| crystal | symmetry | system | method | remark | result |
|---|---|---|---|---|---|
| H at an O vacancy near the interface of SiO2 with the polar faces of 4H-SiC | - | 3.1 Å inside the amorphous SiO2 layer from interface 1, which it forms with the Si face ((0001)) of 4H-SiC | HSE | one site in one model; the passivant doesn't stay bonded at the defect; this method missed its lab check | isotropic 29Si hyperfine parameter at the most spin-polarized atom in charge state +2 -1177.2 MHz |
| Sb-substituted Zn2SnO4 (P4122) (6.25% Sn-site substitution, [Sb] = 7.7×10²⁰ cm⁻³) | - | neutral dopants arranged periodically, fixed undoped r2SCAN cell, without spin-orbit interaction | LAK on r2SCAN geometries | the same calculation in HSE06 missed its lab check | ΔE_BM (pristine host, rigid-band model, equal electron density) 0.942 eV; optical mass m_opt of the unperturbed host bands filled to the same electron concentration 0.400 m_e; unscreened intraband plasma energy ħω_p of the dopant-free host with the Fermi level rigidly shifted to the same electron density 1.63 eV |
| α-cristobalite SiO2(101) with 4.9 single silanols per nm² | - | reaction O-H* + B(NMe2)3 → O-B(NMe2)2* + HNMe2 (first ligand exchange), 1.63 nm² cell | r2SCAN+rVV10 | so low a frequency is only rough | transition-state ν_imag (lower bound) 98 cm^-1 |
| cubic RuSi | Pm-3m | K diffusion by exchange with a vacancy, substitutional on the Ru site, paired with a Ru vacancy, chemical potentials limited by the elemental phases or spontaneous vacancy formation, competing compounds neglected | optB86b-vdW on r2SCAN geometries | the same calculation in r2SCAN missed its lab check; may not be converged with the cell's size; an upper bound; diffusion in real samples may be far faster | activation energy of diffusion with equilibrium vacancies, Ru-rich 4.07 eV; activation energy of diffusion with equilibrium vacancies, Si-rich 3.47 eV |
| sapphire (Al2O3) | - | (C_{O} + F_{O}) complex, ground-state structure at each charge state q | HSE | the pair may not be bound; the supercell may bias an open shell's anisotropy; not checked against measurements | change in charged-state formation energy at E_F = VBM, q = +2, hydrostatic ΔV/V = -1.5% 195 meV; change in charged-state formation energy at E_F = VBM, q = +2, hydrostatic ΔV/V = +1.5% -196 meV; strain-induced shift in formation energy under -2% in-plane biaxial strain on (001), q = +2, E_F = E_VBM 579 meV; strain-induced shift in formation energy under +2% in-plane biaxial strain on (001), q = +2, E_F = E_VBM -182 meV; change in defect formation energy at -1% strain under uniaxial stress along [100] for charge state +2, most favorable orientation, Fermi level at the VBM 83 meV; change in defect formation energy at +1% strain under uniaxial stress along [100] for charge state +2, most favorable orientation, Fermi level at the VBM -38 meV |
| decomposition of TiF2* to TiF* + F* over aluminum-terminated Al3Ti(110) with preadsorbed carbon (10.7 atoms/nm²) | - | surface cell area 1.4 nm² | harmonic transition-state theory on RPBE//rev-vdW-DF2 | the surface itself rearranges; the layer rearranges into a lower form than its reference; an adsorbed state may be short-lived; the layer has a lower arrangement that the search missed; the saddle has no imaginary mode on a rigid slab; counts from the reactant's rearranged layer; the top may be too high, as its layer is in a higher form than the reactant's; may include a further rebuilding of the surface; the saddle is mainly another motion than the bond's breaking | 200 °C forward rate constant, log10(k/s⁻¹) 9.2; 300 °C forward rate constant, log10(k/s⁻¹) 9.8; 400 °C forward rate constant, log10(k/s⁻¹) 10.3 |
| rock-salt MgO | - | (N_{O} + Na_{Mg}) complex, charge +1, spin 1/2, about Cs symmetry, nucleus: Mg with 5 O at 1.92 to 2.17 Å and 1 N at 1.96 Å, 1.96 Å from the atom with the most spin | r2SCAN on HSE06 geometries | this charge is never the stable one; the isotropic part lacks core polarization | isotropic hyperfine constant a(²⁵Mg) 2.57 MHz; axial component b of the ²⁵Mg hyperfine tensor (A_∥ = A_iso + 2b) -0.26 MHz |
| P42/nmc tetragonal HfO2 containing 6.25% aluminum and 3.12% molybdenum on the metal sites | - | 0 GPa, Hf29Al2MoO64 quasirandom supercell, single configuration | r²SCAN | not checked against measurements; the tetragonal cell is distorted, and is tetragonal only on average | average ion-clamped dielectric constant ε_∞ 4.64 |
| cubic InP | F-43m | P_{i} defect, charge +1, Cs symmetry, local vibrational mode: the highest of 7 found about its light atoms | HSE06 at r2SCAN's lattice | - | vibrational wavenumber in the harmonic approximation using a cell with 64 sites and a single k point 447 cm^-1 |
| HfO2/SiO2 stack on Si(110) | - | Si dangling bond (backed by three Si, a centre of the Pb family) near the interface, 0.6 Å into the Si from interface 4, the lower (110) face of Si against SiO2, total charge 0, reaction: Si• + H2 → Si-H + H | HISS | one path at one site in one model; the released atom ends up bonded, not free; the same calculation in HSE06 missed its lab check | relative energy of the initial state (zero: separated neutral dangling bond and H2 gas molecule) 0.03 eV; energy at the top of the minimum-energy path relative to the unreacted neutral dangling bond and isolated H2 1.17 eV; FS energy referenced to the separated reactants, neutral dangling bond and gas-phase H2 -0.03 eV |
| wurtzite ZnO | P63mc | Cu on Zn's site next to N on O's site, charge -1, spin 1/2, about C3v symmetry, nucleus: Zn with 4 O at 1.95 to 1.99 Å, 3.22 Å from the atom with the most spin, mean of 6 alike | r2SCAN on HSE06 geometries | - | ⁶⁷Zn electric quadrupole coupling e²qQ/h -5.09 MHz; Voronoi spin population of the atom -0.001 electrons |
| amorphous In-Zn-O with In:Zn = 1:5 | - | O atom (bonded to 4 Zn; 2.91 Å from the defect) at interstitial H (charge -1; as H on metal; nearest metals Zn at 1.7 Å, In at 1.9 Å, In at 2.8 Å, Zn at 2.8 Å and Zn at 2.9 Å) | r²SCAN | not checked against measurements; a learned potential made the glass; usually not the lowest form at this charge; without the cell's charged background, about 0.2 eV higher per unit of positive charge; with the core hole its sign may differ | ΔE_B(O 1s, initial state) with respect to the pristine-film O average 0.06 eV; change in the atom's initial-state O 1s binding energy on introducing the defect -0.03 eV |
| Ge(001)-2×1 with adsorbed Cl on all spectator sites | - | band of the symmetric Si-H stretch of SiH3 bonded to Ge (one mode per cell) at the reacting site after the step SiH4(g) → SiH3* + H* (at the two atoms of one dimer (bare Ge and bare Ge)), cell area 2.6 nm² | GGA-PBEsol | the product may have lower forms | d_avg of the bonds involved in the stretching mode 1.495 Å |
| aqueous SiF3-Ge(GeH3)3 + HF2⁻ reaction (Si–Ge cleavage, SiGe cluster model) | - | 3 additional explicit H₂O, etchant at 1 mol L⁻¹, associative reaction path | PBE0-D3(BJ)/SMD//B3LYP-D4 | this method missed its lab check; the change with temperature is unreliable; rough, as its top isn't a saddle; ωB97M-V's barriers for Ge and SiGe are far above those from measured etch rates | log10 of the Eyring rate constant per bond (s⁻¹) at 80 °C and 1 M etchant 6.1 |
| atomic H adsorbed on Ni/Si-terminated NiSi(111) precovered with 1.9 (EtCp) per nm² | - | surface cell area 1.54 nm² | r2SCAN+rVV10//rev-vdW-DF2 | the same calculation in rev-vdW-DF2 missed its lab check on clean surfaces | ΔE_f (vs. H2(g)) -0.73 eV |
| clean Pd(111) | - | surface Pd atom (bonded to 9 Pd, and to 2 C of the adsorbate; 0.1 Å above the adsorbate-free surface's top heavy atom; one of 2 alike) beside intact adsorbed pyridine, adsorbate coverage of 0.95 per nm² | RPBE ΔSCF on r2SCAN+rVV10 geometries | its lab check passed, but had no case like this | Pd 3d5/2 binding energy (referenced to the Fermi level, calibrated to one measured line) 335.67 eV; Pd 3d5/2 BE shift from the substrate signal 0.58 eV |